Calculated properties

PET-OMat-S (machine-learned potential) gives Cd4Zn3Se7 (space group R3m) an elastic tensor component C$_{44}$ of 16.88 GPa, a Poisson's ratio (Voigt–Reuss–Hill average) of 0.324, an aggregate compressional wave velocity V$_{P}$ of 3.747 km s⁻¹, a v$_{t}$ (polycrystal) of 1.913 km s⁻¹ and a Debye temperature from elastic constants of 212.3 K. r2SCAN+rVV10 predicts that Pb$_{3}$Zn$_{3}$Te$_{5}$Se (space group Cm, no. 8) has a mean atomic volume of 33.1 Å^3/atom. MACE-MPA-0 (machine-learned potential) gives Hf$_{2}$NbAl (space group P4/mmm, no. 123) (remark: without LO-TO splitting) a top zone-centre optical mode of 229 cm^-1. evGW0@r2SCAN predicts that Sr$_{2}$AsI (space group R-3m, no. 166) (+1.5% uniaxial strain along [1-100]) has a calculated energy band gap of 2.66 eV. TASK predicts that KRbCdSnCl$_{6}$ (space group R3, no. 146) has an effective mass of electrons of 0.43 mₑ. AM05 gives In$_{3}$SbP$_{2}$As$_{2}$ (space group Amm2, no. 38) (remark: doubtful: it includes the strain energy of another functional's geometry) an enthalpy of formation of 0.00 eV per atom. HSE gives ZrTi$_{2}$Ru (space group P4mm, no. 99) a mean atomic volume of 17.2 Å^3/atom. WC predicts that NiZnAs (space group F-43m, no. 216) has a density of electronic states g(E) within roughly 0.2 eV on either side of the Fermi level of 0.397 states/eV per atom and a mean magnitude of the group velocity on the Fermi surface of 7.251 10⁵ m/s. r2SCAN+rVV10 gives MoGaOBr$_{4}$ (space group C2, no. 5) (remark: doubtful: it includes the strain energy of another functional's geometry) an enthalpy of formation of -1.11 eV per atom. LDA gives delta-Sb$_{2}$Te (+1.5% biaxial strain in the (10-10) plane) a density of electronic states g(E) within roughly 0.2 eV on either side of the Fermi level of 0.074 states/eV per atom. SevenNet-0 (machine-learned potential) predicts that BaMgTiSe$_{4}$ (space group P4/nbm, no. 125) has a mean atomic volume of 32.2 Å^3/atom. Measurements on unstrained MnPt3 (Cu3Au type, Pm-3m) find an ordered moment of 3.6 μB (for Mn, 77 K, atomically ordered). r²SCAN gives L12 MnPt$_{3}$ (-1.6% biaxial strain in the (110) plane) a density of electronic states g(E) within roughly 0.2 eV on either side of the Fermi level of 0.681 states/eV per atom, a mean magnitude of the group velocity on the Fermi surface of 4.829 10⁵ m/s, an electron spin polarization in an energy window around E$_{F}$ of 20.69 %, a largest single-site spin moment (m$_{max}$) of 4.101 Bohr magnetons, a ΔE vs. the undeformed cell of 9.479 meV per atom and an average of the two in-plane principal stresses (tension taken as positive) of -6.369 GPa.